Simulation summary

Calculations on SrZrO3 (strontium zirconate) in Cmcm with WC (remark: doubtful: it includes the strain energy of another functional's geometry) yield a formation enthalpy of -3.52 eV atom⁻¹. As measured, SrZrO3 (Pnma) has a formation enthalpy of -1767.3 kJ/mol (298 K). Calculations on SiCl3 in R-3 (under +0.75% shear between [1-100] and [11-20]) with DD-r2SCANH (remark: doubtful: the k-points may have missed a band edge, or a crossing of bands) yield a computed band gap of 8.53 eV.